Calculated properties

r2SCAN+rVV10 predicts that a free-standing HfO2 slab (parent phase: tetragonal P42/nmc, orientation: (100), cation layers: 8) (Miller indices refer to a 3.6 × 3.6 × 5.2 Å cell, 1×2 supercell, clean surfaces) (remark: this method missed its lab check; it may have no barrier to the lower form; only metastable) has an interlayer relaxation between cation layers 1 and 2 relative to the bulk (numbered from the surface with the higher vacuum level) of -16.2 %, an interlayer relaxation between cation layers 2 and 3 relative to the bulk (numbered from the surface with the higher vacuum level) of 10.3 %, an interlayer relaxation between cation layers 3 and 4 relative to the bulk (numbered from the surface with the higher vacuum level) of -5.2 %, an interlayer relaxation between cation layers 4 and 5 relative to the bulk (numbered from the surface with the higher vacuum level) of 6.5 %, an interlayer relaxation between cation layers 5 and 6 relative to the bulk (numbered from the surface with the higher vacuum level) of -8.5 % and an interlayer relaxation between cation layers 6 and 7 relative to the bulk (numbered from the surface with the higher vacuum level) of 18.6 %.